- O9 P3 Rb1 Zn1 (space group R3, No. 146): r²SCAN net magnetization 0.00 μ_B/atom
- K3 Ni1 O1 Te1 (space group P2<sub>1</sub>, No. 4): r²SCAN net magnetization 0.00 μ_B/atom
- Bi1 O2 (space group C2/c, No. 15): r2SCAN+D3 net magnetization 0.00 μ_B/atom
- AgBiI4 (space group Imma): r2SCAN+rVV10 net magnetization 0.00 μ_B/atom
- As1 Ge1 Rh1 (space group Pmn2<sub>1</sub>, No. 31): r²SCAN net magnetization 0.00 μ_B/atom
- SrPt (space group Pnma): r²SCAN net magnetization 0.00 μ_B/atom
- Cu4 In1 Mn1 (space group F-43m, No. 216): r²SCAN net magnetization 0.70 μ_B/atom
- TmYbPt6B2 (space group P4mm): PBE (remark: 4f moments left out) net magnetization 0.03 μ_B/atom
- La1 O6 Si1 Ta1 (space group C2/c, No. 15): PBE net magnetization 0.00 μ_B/atom
- O4 Sb1 V1 (space group Cmcm, No. 63): r2SCAN+U net magnetization 0.00 μ_B/atom
- Os1 Sb2 Te1 (space group P-1, No. 2): r2SCAN+rVV10 net magnetization 0.00 μ_B/atom
- Ag1 S3 Ta1 (space group C2/m, No. 12): r²SCAN net magnetization 0.00 μ_B/atom